First-principles data

Crystal, Space group, Theory, Remark, Result
InSe (0001) [P63/mmc]/cubic TlBr (110) interface, -, r2SCAN+rVV10, -, ideal work of separation (W_sep) 0.259 J/m2; minimum distance across the interface d_min 3.49 Å; interface dipole -0.107 eV
cubic TiN (100) contact to trigonal SrMg2As2 (10-11), -, r2SCAN+rVV10 with HSE06 band edges, this method failed a lab check: a barrier's change between two metals on one substrate, Φ_Bn 0.779 eV; Φ_Bp 1.08 eV
orthorhombic Ir2Si (001)/tetragonal ZnCN2 (110) interface, -, r2SCAN+rVV10, this method failed a lab check: work of separation, ideal work of separation (W_sep) 1.08 J/m2
"tetragonal Ga2AsP (112) [zincblende (110)]/cubic Si (100) heterointerface, lattice match 4", -, r2SCAN+rVV10 with HSE06 band edges, -, valence band offset E_v(film) − E_v(substrate) -0.0793 eV; conduction band offset E_c(film) − E_c(substrate) 0.565 eV
"tetragonal Ca4As2O (001)/CsCl-type TlCl (110) interface, lattice match 2", -, r2SCAN+rVV10, -, ideal work of separation (W_sep) 0.985 J/m2; minimum distance across the interface d_min 2.61 Å; interface dipole -0.970 eV
P-3m1 HfSe2(0001) on P-62m CaAgAs(10-10), -, r2SCAN+rVV10, -, ideal work of separation (W_sep) 0.712 J/m2; minimum distance across the interface d_min 2.85 Å; interface dipole 1.52 eV
cubic TiRu (110)/cubic AlP (110) interface, -, r2SCAN+rVV10, -, minimum distance across the interface d_min 2.42 Å; interface dipole -0.0859 eV
Ir (111)/1L PdS2 junction, -, r2SCAN+rVV10, the sheet didn't stay whole, unrelaxed work of adhesion 2.03 J/m2; interface distance d 2.23 Å; contact work function 5.63 eV; vacuum-level shift ΔE_vac upon sheet adsorption -0.506 eV
Mo0.25W0.75Se2 on ZrSSe, -, HSE06 with r2SCAN's spin-orbit shift, -, calculated band gap of the bottom layer 1.38 eV; calculated band gap of the top layer 1.74 eV
tetragonal InGaAs2 (100) [zincblende (110)]/tetragonal LiOH (001) heterointerface, -, r2SCAN+rVV10 with HSE06 band edges, -, valence band offset E_v(film) − E_v(substrate) 1.68 eV; conduction band offset E_c(film) − E_c(substrate) -3.94 eV
film of Mo (110) on NaF (001) (rock salt type), -, r2SCAN+rVV10, this method failed a lab check: a work of adhesion's change between two substrates, separation work 0.420 J/m2; interfacial work of adhesion (bounded above by 2γ of the metal) 0.423 J/m2; contact angle 151 °
Ge3 Sc5(11-22) surface, P63/mcm, r²SCAN, -, electron work function 3.5 eV
cubic KBr (100)/chalcopyrite-type CuPN2 (101) interface, -, r2SCAN+rVV10, -, ideal work of separation (W_sep) 0.864 J/m2; minimum distance across the interface d_min 2.35 Å; interface dipole -0.685 eV
C49 ZrSi2 (001)/cubic LaRu2 (110) interface, -, r2SCAN+rVV10, -, ideal work of separation (W_sep) 4.05 J/m2; minimum distance across the interface d_min 2.33 Å; work function of the film minus that of the substrate 0.854 eV
fcc Au (110)/orthorhombic Ca3AsN (100) interface, -, r2SCAN+rVV10, -, minimum distance across the interface d_min 2.12 Å; interface dipole 3.14 eV
cubic sodium tungsten bronze (NaWO3), -, r²SCAN, -, heat of formation -2.3 eV atom⁻¹
Fm-3m YB12(100) on Pbca HfO2(010), -, r2SCAN+rVV10 with HSE06 band edges, this method failed a lab check: a barrier's change between two metals on one substrate, Φ_Bn 1.87 eV; Φ_Bp 4.14 eV
chalcopyrite GaSb0.5As0.5, -, r2SCAN+rVV10, -, net magnetization 0.0 μB per atom
WC-type MoP (10-11) contact to cubic HfO2 (111), -, r2SCAN+rVV10 with HSE06 band edges, this method failed a lab check: a barrier's change between two metals on one substrate, Φ_Bn 1.74 eV; Φ_Bp 3.70 eV
wurtz-stannite Cu2CdSiSe4 (010)/anti-Ruddlesden-Popper Ca4P2O (101) interface, -, r2SCAN+rVV10, -, ideal work of separation (W_sep) 0.993 J/m2; minimum distance across the interface d_min 2.13 Å; interface dipole 1.82 eV
monolayer WSe2 stacked on monolayer Sb2Te3, -, HSE06 with r2SCAN's spin-orbit shift, -, calculated band gap of the bottom layer 0.718 eV; calculated band gap of the top layer 1.72 eV
"hexagonal Nb2AlC (0001)/orthorhombic SiSe2 (110) interface, lattice match 4", -, r2SCAN+rVV10, this method failed a lab check: work of separation, ideal work of separation (W_sep) 2.13 J/m2
cubic Cs2TeCl6 (100)/cubic NaF (100) heterointerface, -, r2SCAN+rVV10 with HSE06 band edges, -, valence band offset E_v(film) − E_v(substrate) 2.61 eV; conduction band offset E_c(film) − E_c(substrate) -3.04 eV
P63/mmc TiSe(10-10) on F-43m YPtSb(110), -, r2SCAN+rVV10 with HSE06 band edges, this method failed a lab check: a barrier's change between two metals on one substrate, Φ_Bn 0.715 eV; Φ_Bp -0.0724 eV